Computed values

With r2SCAN, we obtain for Zr2CuZn in P4/mmm (on the lattice of Zr2AuZn) a ⟨dNN⟩ of 2.924 Å and a mean distance d_avg of the 12 nearest atoms from the Cu site of 2.981 Å.

With HSE06, we obtain for TlBiF4 in P4/mmm a calculated density of 7.563 g/cc, a ⟨dNN⟩ of 2.469 Å, a cell parameter a of 4.007 Å, a lattice constant c of 6.691 Å and a mean distance d_avg of the 8 nearest atoms from the Tl site of 2.859 Å.

Calculations on PtZn3 in P4/mmm with PBEsol (remark: without LO-TO splitting) yield a highest-frequency Γ mode without LO–TO splitting of 187 1/cm.

Calculations on Al2BP3 in P3m1 with r2SCAN yield a volume per atom of 17.6 Å3/atom.

Calculations on Al3P2As in P-4m2 with PET-OMat-S+D3(BJ) (machine-learned potential) yield a lowest zone-center optical phonon frequency (negative if imaginary) of 72.43 1/cm, a lattice thermal conductivity (κxx + κyy + κzz)/3 at 300 K of 39.74 W/(m K), a basal-plane (⊥ c) lattice thermal conductivity at T = 300 K of 46.09 W/(m K), a lattice thermal conductivity parallel to c (300 K) of 27.04 W/(m K) and a mean κ_lat of the monoisotopic crystal at T = 300 K of 39.74 W/(m K).

Calculations on VS in Pnma (-1% biaxial strain in the (001) plane) with HSE06 yield a mean density of states in a window of roughly ±0.2 eV centred on EF of 0.420 states/eV per atom, an E_strained − E_unstrained of 2.538 meV/atom and an average in-plane stress (tensile positive) of -2.976 GPa.

Calculations on BSe (boron monoselenide) in R-3m with r²SCAN+D3(BJ) yield a calculated density of 4.610 g/cc, a ⟨dNN⟩ of 1.885 Å, a cell parameter a of 3.251 Å, a lattice constant c of 21.20 Å and a mean distance d_avg of the 3 nearest atoms from the Se site of 2.090 Å.

Calculations on AgAlSe2 in R-3m with WC yield a calculated Eg^dir of 1.241 eV. As measured, AgAlSe2 (chalcopyrite, I-42d) has a band gap of 2.55 eV.

Calculations on Y2AgSi in Fm-3m with WC yield a formation energy of -0.53 eV atom⁻¹.

With r2SCAN, we obtain for RbZnAs in P63/mmc a formation energy of -0.58 eV atom⁻¹.

Calculations on Rb2KTlCl4 in P2/m with HLE16 yield a calculated Eg^dir of 5.938 eV.

With OFR2, we obtain for Cd2HgZn3S6 in P3m1 (+2% biaxial strain in the (10-10) plane) a calculated energy gap of 0.74 eV.

Calculations on ZnGa2SeS3 in Cm with r²SCAN+D4 yield an electron effective mass of 0.21 m0.

Calculations on Sr6ZrO8 in Fm-3m with PBEsol (remark: without LO-TO splitting) yield a highest-frequency Γ mode without LO–TO splitting of 564 1/cm.

With HSE06, we obtain for K2GeH6 in Fm-3m a calculated density of 2.093 g/cc, a ⟨dNN⟩ of 1.939 Å, a cell parameter a of 7.925 Å and a mean distance d_avg of the 6 nearest atoms from the Ge site of 1.688 Å.

Calculations on Sr2AlNbO6 (strontium aluminum niobate) in P4/mmm with r2SCAN (remark: doubtful) yield an electron effective mass of 0.44 m0.